First-principles data

At the r2SCAN meta-GGA level, Nb₃VMo₈ (Immm, no. 71) shows a nearest-neighbour spacing d(Mo–Mo) of 2.69 Å, a shortest Nb–Mo distance of 2.73 Å and a shortest V–Mo distance of 2.74 Å. At the r2SCAN meta-GGA level, Ti₆Bi₂N (P3̄m1, no. 164) shows a shortest Ti–N distance of 2.08 Å and a shortest Ti–Bi distance of 2.99 Å. At the r2SCAN meta-GGA level, MnPt₅Cu₂ (I4/mmm, no. 139) shows a shortest Pt–Cu distance of 2.63 Å, a shortest Mn–Pt distance of 2.76 Å and a nearest-neighbour spacing d(Pt–Pt) of 2.76 Å. At the r2SCAN meta-GGA level, ZnGa₄ (P4̄2₁c, no. 114) shows a nearest-neighbour spacing d(Ga–Ga) of 2.58 Å and a shortest Zn–Ga distance of 2.64 Å. At the r2SCAN meta-GGA level, LuAuIn (P6̄2m, no. 189) shows a shortest Au–In distance of 2.80 Å and a shortest Lu–Au distance of 3.03 Å. According to r2SCAN meta-GGA, ScTi₂W (P4/mmm, no. 123) has a shortest Ti–W distance of 2.71 Å and a shortest Sc–Ti distance of 3.09 Å. According to r²SCAN+rVV10, hexagonal Bi₂Ge₂Te₅ has a shortest Ge–Te distance of 2.82 Å and a shortest Bi–Te distance of 3.05 Å. At the r2SCAN meta-GGA level, LaCoP₂ (P4/nmm, no. 129) shows a shortest Co–P distance of 2.21 Å, a nearest-neighbour spacing d(P–P) of 2.66 Å and a shortest La–P distance of 3.05 Å.